{"compound": "gas-phase dissociative ionization e⁻ + SiCl(NMe2) → SiCl⁺ + NMe2 + 2 e⁻", "method": "B2GP-PLYP-D3(BJ)//ωB97X-D3(BJ)", "remark": "not checked against measurements", "reaction threshold energy from thermochemistry at 0 K [eV]": 11.33}
{"compound": "gas-phase dissociative ionization e⁻ + GeMe(SiH3) → GeMe⁺ + SiH3 + 2 e⁻", "method": "CCSD(T)//ωB97X-D3(BJ)", "remark": "not checked against measurements", "reaction threshold energy from thermochemistry at 0 K [eV]": 9.40}
{"compound": "dissociative attachment of a free electron to TaF2Cl3 (gas phase, products TaFCl3⁻ and F)", "method": "CCSD(T)//ωB97X-D3(BJ)", "remark": "not checked against measurements", "reaction threshold energy from thermochemistry at 0 K [eV]": 3.55}
{"compound": "gas-phase dissociative ionization e⁻ + ZrCp2Me2 → ZrCpMe2⁺ + Cp + 2 e⁻", "method": "PBE0-D3(BJ)//ωB97X-D3(BJ)", "remark": "not checked against measurements", "reaction threshold energy from thermochemistry at 0 K [eV]": 10.07}